orthorhombic SnGe3O8 (Immm, No. 71), -1.2% [010] uniaxial strain
functional: PET-OMAD-S (machine-learned potential)
average volume per atom: 10.0 A^3/atom